DFT results

r²SCAN+D3(BJ) gives SbI₃Br₂Cl₆ in P-1 (under 1.5 GPa pressure) a longest Br bond length in the first coordination shell of 2.498 Å and a volumetric strain of -10.92 %.